First-principles data

Compound; Symmetry; System; Method; Remark; Near-Fermi-level density of states (DOS, window half-width ≈ 0.4 eV) [states/eV per atom]
BiLa3O; R-3m, no. 166; -; DFT (PBEsol); -; 1.038
Sn3Ge3Si8; P1, no. 1; neutral Ge_Si (site 2 of 8), 42-atom supercell; SG4; -; 0.080
YTaN2; R-3m; O substituting for N, 1 in 14; SOGGA11; -; 0.333
IrTiSr; P4/nmm, no. 129; Zr_Ti, 1 out of 8; DFT (PBEsol); -; 0.922
Ir3Nb; Pm-3m, no. 221; -; DFT-LDA; -; 0.449
A15 Nb3Sb; -; neutral V_Nb, 32-atom supercell; optB88-vdW; doubtful: the average over energy may be far from the value at the Fermi level itself, and can even change the other way; 0.731
Ga4Cu7Au3; P-1, no. 2; -; r2SCAN+rVV10; -; 0.284
Ni3ZrGe2; P6_3/mmc, no. 194; -; r2SCAN+rVV10; -; 0.594